Calculated properties

When As$_5$P$_3$ (P1) (P1-type order, 42% pairs of dissimilar atoms) is calculated with r2SCAN+D3(BJ), the energy relative to the P1 order with 75% unlike pairs is -11.69 meV/atom.